Calculated properties

crystal	system	method	remark	O K-edge XAS peak cross-section (1st of 6 peaks) [Mb]	O K-edge XANES peak height (absolute cross section, 2nd of 6 peaks) [Mb]	oxygen K-edge X-ray absorption cross section at peak 3 of 6 [Mb]	oxygen K-edge X-ray absorption cross section at peak 4 of 6 [Mb]	oxygen K-edge X-ray absorption cross section at peak 5 of 6 [Mb]	oxygen K-edge X-ray absorption cross section at peak 6 of 6 [Mb]
amorphous InGaZnO4 (cooled at 3 K/ps)	O atom (neighbours Ga at 1.80 Å (which has 4 O), Zn at 1.96 Å (4 O), In at 2.16 Å (5 O)), defect-free, quenched sample 1, 1 eV broadening, energy scale calibrated to ZnO's measured peak	r2SCAN with a full core hole	not checked against measurements; a learned potential made the glass	0.87	0.87	0.85	0.44	0.46	0.45